Computed values

Calculations on dissolved Ni in RhAl in Pm-3m (rich limits set by the pure elements or spontaneous vacancies, ignoring other compounds) with optB86b-vdW on r2SCAN geometries (remark: the same calculation in r2SCAN missed its lab check; this route is in doubt) yield an equilibrium activation energy Q for diffusion via Rh vacancies in the Rh-rich limit, measured from its lowest-energy site of 6.40 eV and an activation energy for Rh-vacancy-mediated diffusion at equilibrium under Al-rich conditions, referenced to the most stable site of 3.21 eV.